Calculated properties

| formula | space group | system | method | remark | result | measured |
|---|---|---|---|---|---|---|
| monoclinic VNbB8 | C2/m | at 12 GPa | PBEsol | without LO-TO splitting | highest Γ-point phonon frequency 939 cm-1 | - |
| monoclinic AlB3N4 | Pm | -1% uniaxial strain along [001] | r²SCAN+rVV10 | - | calculated bandgap 3.45 eV | - |
| orthorhombic MoTi3N2 | Imma | - | r2SCAN | - | E_f -1.20 eV atom⁻¹ | - |
| trigonal SnZnSeO6 | P312 | on the lattice of CdSnSeO6 | LDA | without LO-TO splitting | highest Γ-point phonon frequency 617 cm-1 | - |
| tetragonal CoMg5 | P4/mmm | - | r2SCAN | - | average volume per atom 19.0 Å^3/atom | - |
| monoclinic W2O2ClF5 | C2/m | - | r²SCAN+rVV10 | doubtful: two programs disagree under rVV10 | b lattice parameter 8.334 angstrom | - |
| trigonal Al2GaPAs2 | P3m1 | - | WC | - | calculated bandgap 1.17 eV | - |
| Sc2HfCdC | P4/mmm | - | HSE06 | - | average volume per atom 18.5 Å^3/atom | - |
| tetragonal CuPdPtHf | I-4m2 | +2.4% biaxial strain in the (001) plane | optB88-vdW | - | average volume per atom 16.0 Å^3/atom | - |
| tetragonal ordered In0.8Al0.2N | I-4m2 | - | r2SCAN | - | lowest zone-center optical phonon frequency (negative if imaginary) 84.08 cm-1; average κL at 300 K 59.90 W m⁻¹ K⁻¹; lattice contribution to the thermal conductivity normal to the c axis at 300 K 69.99 W m⁻¹ K⁻¹; average κL at 300 K (isotopically pure) 60.36 W m⁻¹ K⁻¹ | - |
| hexagonal Al5C3N | P63mc | -1% uniaxial strain along [11-20] | r2SCAN | - | strain-induced change in total energy 1.111 meV per atom; uniaxial stress (+ tensile, − compressive) -3.173 GPa | - |
| tetragonal BiCs2OF5 | I4mm | on the lattice of Cs2VOF5 | r²SCAN+D3(BJ)-ATM | - | lowest zone-center optical phonon frequency (negative if imaginary) 71.93 cm-1; mean electronic dielectric constant ε∞ 2.416; n∞ (orientational average) 1.554; double refraction (ne − no) 0.034 | - |
| trigonal ordered GaSb0.75As0.25 | P3m1 | - | N12-SX | - | calculated bandgap 0.00 eV | GaSb0.75As0.25 (alloy, F-43m): band gap 0.68 eV (polycrystal, 300 K, optical) |
| tetragonal RhY2Si2 | P4/mbm | - | AM05 | - | average volume per atom 18.5 Å^3/atom | - |
| rhombohedral Ga3In2NAs4 | R3m | +1% biaxial strain in the (0001) plane | HSE06 | - | strain-induced change in total energy 2.315 meV per atom; ⟨σ∥⟩ (tension positive) 1.646 GPa | - |
| Hf4N | Pm-3m | - | WC | - | density of electronic states g(E) within roughly 0.2 eV on either side of the Fermi level 0.880 states/eV per atom | - |
| tetragonal OsScLa | P4/nmm | - | PET-MAD-S 1.6 (machine-learned potential) | doubtful: it relaxed to a cell whose proportions differ from the given one's by over 8% | isotropic shear modulus μ (Hill approximation) 22.81 GPa; polycrystalline Young's modulus (Hill) 62.61 GPa; c11 100.8 GPa; c12 67.73 GPa; c13 70.24 GPa; c33 125.9 GPa | - |
| Mg4BrClI6 | Cm | - | HSE06+D3 | - | calculated bandgap 4.46 eV | - |
| rhombohedral LaCsSTe | R3m | - | PET-OMat-S (machine-learned potential) | - | average volume per atom 38.2 Å^3/atom | - |
| Au2AgIn2Sn | P-4m2 | - | r2SCAN | - | average volume per atom 23.1 Å^3/atom | - |
| trigonal Ni9Pd2Li | P-3m1 | on the lattice of LiPd2Cu9 | r2SCAN | - | mean nearest-neighbor separation 2.562 angstrom; Ni-site bond length averaged over the 12 nearest neighbours 2.582 angstrom | - |
| CaLaPdZn | Amm2 | - | PBEsol+SOC | doubtful: it includes the strain energy of another functional's geometry | E_f -0.49 eV atom⁻¹ | - |
| rhombohedral Ga2In2PAs3 | R3m | at 4 GPa | HSEsol | - | calculated bandgap 0.75 eV | - |
| tetragonal GaNiIrMg | I-4m2 | - | r2SCAN | - | cell parameter a 4.229 angstrom; lattice constant c 6.003 angstrom; theoretical density 10.67 g cm⁻³; mean nearest-neighbor separation 2.593 angstrom; average distance between Mg and its 8 nearest neighbours 2.593 angstrom | - |